Calculated properties

Formula  Symmetry  Method  Remark  Result
Li₃TbHo₂Se₆  C2/m  HSE06  4f levels left out  computed smallest valence-to-conduction band separation at the same k-point 2.96 eV
MgRh₂Se₄  Fd3̄m  HSE06  -  computed smallest valence-to-conduction band separation at the same k-point 1.76 eV; bandgap calculated with spin–orbit coupling (SOC) 1.52 eV
CsZn₂ScBr₈  R3̄  r²SCAN+rVV10  -  computed smallest valence-to-conduction band separation at the same k-point 2.67 eV
CsRb₂Cu₂Cl₆  C2/m  HSE06  -  computed smallest valence-to-conduction band separation at the same k-point 0.32 eV
auric fluoride  P6₁22  GW (G₀W₀@r²SCAN)  -  computed smallest valence-to-conduction band separation at the same k-point 4.63 eV; quasiparticle weight at the valence band maximum 0.73; quasiparticle weight at the conduction band minimum 0.74; bandgap calculated with spin–orbit coupling (SOC) 4.47 eV; computed SOC-corrected minimum direct gap 4.47 eV
AgCdO₂  C2/m  HSE06  -  computed smallest valence-to-conduction band separation at the same k-point 0.96 eV; bandgap calculated with spin–orbit coupling (SOC) 0.68 eV; computed SOC-corrected minimum direct gap 0.96 eV
Ba₂OS  Cmc2₁  r²SCAN+rVV10  -  computed smallest valence-to-conduction band separation at the same k-point 2.57 eV
Rb₂BaPuF₈  I4̄m2  HSE06  -  computed smallest valence-to-conduction band separation at the same k-point 3.95 eV
CoV₃O₈  P1  HSE06  -  computed smallest valence-to-conduction band separation at the same k-point 2.18 eV
Be₂GeCl₆  C2/c  HSE06  -  computed smallest valence-to-conduction band separation at the same k-point 4.31 eV; bandgap calculated with spin–orbit coupling (SOC) 4.31 eV
ordered Cs₀.₅K₀.₅ZnSb  P3̄m1  HSE06  -  computed smallest valence-to-conduction band separation at the same k-point 1.31 eV; bandgap calculated with spin–orbit coupling (SOC) 1.07 eV; computed SOC-corrected minimum direct gap 1.09 eV
TlGeCl2F  P21/m  HSE06  -  computed smallest valence-to-conduction band separation at the same k-point 4.03 eV; bandgap calculated with spin–orbit coupling (SOC) 3.87 eV; computed SOC-corrected minimum direct gap 3.89 eV
Fr₃AgF₄  Immm  HSE06  -  computed smallest valence-to-conduction band separation at the same k-point 3.69 eV; bandgap calculated with spin–orbit coupling (SOC) 3.65 eV; computed SOC-corrected minimum direct gap 3.65 eV
C₈H₁₂N₂S₄  P2₁/c  HSE06  -  computed smallest valence-to-conduction band separation at the same k-point 4.85 eV; bandgap calculated with spin–orbit coupling (SOC) 4.85 eV
Ag₂Bi₂S₃Cl₂  P1̄  HSE06  -  computed smallest valence-to-conduction band separation at the same k-point 2.70 eV; bandgap calculated with spin–orbit coupling (SOC) 2.09 eV; computed SOC-corrected minimum direct gap 2.27 eV
VP₂H₈Br₆  I4/m  HSE06  -  computed smallest valence-to-conduction band separation at the same k-point 1.82 eV
BaPdO₃  P6₃cm  r²SCAN  -  computed smallest valence-to-conduction band separation at the same k-point 2.06 eV
SbOF3  Cmcm  r²SCAN+rVV10  -  computed smallest valence-to-conduction band separation at the same k-point 2.50 eV; bandgap calculated with spin–orbit coupling (SOC) 2.47 eV
Na₂VF₅  C2/c  r²SCAN+U  -  computed smallest valence-to-conduction band separation at the same k-point 2.02 eV
KZnAlF₆  Pnma  HSE06  -  computed smallest valence-to-conduction band separation at the same k-point 7.64 eV; bandgap calculated with spin–orbit coupling (SOC) 7.63 eV
TlSrLaCuO₅  P4mm  HSE06  -  computed smallest valence-to-conduction band separation at the same k-point 2.77 eV; bandgap calculated with spin–orbit coupling (SOC) 1.68 eV
CaAgRuF₆  P4₂nm  HSE06  -  computed smallest valence-to-conduction band separation at the same k-point 2.72 eV
K₃LiIrO₄  C2/c  HSE06  -  computed smallest valence-to-conduction band separation at the same k-point 2.57 eV
FeTh₂Se₅  C2/c  r²SCAN  -  computed smallest valence-to-conduction band separation at the same k-point 0.92 eV; bandgap calculated with spin–orbit coupling (SOC) 0.86 eV